1. low-density amorphous InGaZnO₄ (4.75 g/cm³), O atom (bonded to 3 In at 2.02 to 2.11 Å), defect-free, melt-quenched sample 3: r2SCAN with semicore states (remark: such values missed their lab check; a learned potential made the glass) electric quadrupole coupling constant C_Q of the O-17 nucleus 3.71 MHz